Computed values

## Cd2Hg3Zn2Te7 (space group #8), substitutional Bi impurity at the Te site (site 3 of 7), 1 in 21
rMS-RPBEl results
calculated energy separation between the highest filled and lowest empty states: 0.000 eV

## ε-indium sulphide, substitutional Cu impurity at the In site, 1 in 12
PBEsol results
calculated energy separation between the highest filled and lowest empty states: 0.062 eV

## ordered Cd0.2Hg0.4Zn0.4Se (space group #22)
PBEsol results
calculated energy separation between the highest filled and lowest empty states: 0.000 eV

## ordered InP0.375As0.25Sb0.375 (space group #8), substitutional C impurity at the P site (site 1 of 3), 1 in 9
PBEsol results
calculated energy separation between the highest filled and lowest empty states: 0.000 eV

## Sn3Si4Ge7 (space group #146), neutral Si-site vacancy (site 1 of 2), 28-atom cell
HLE16 results
remark: doubtful: the moment doesn't fit the electron count, so bands are partly filled on this k-mesh
calculated energy separation between the highest filled and lowest empty states: 0.000 eV

## ordered Si0.5Ge0.25Sn0.25 (space group #160), substitutional C impurity at the Sn site (site 1 of 2), 1 in 8
r2SCAN results
calculated energy separation between the highest filled and lowest empty states: 0.000 eV

## TeAs2 (space group #164), neutral Te-site vacancy (3-fold site), 63-atom cell
r²SCAN+D3(BJ) results
calculated energy separation between the highest filled and lowest empty states: 0.000 eV

## NaBa3BiO6 (space group #167), substitutional F impurity at the O site, 1 in 24
HISS results
calculated energy separation between the highest filled and lowest empty states: 1.725 eV
net spin magnetization integrated over the cell: 1 μB
maximum atom-resolved spin moment: 0.181 μB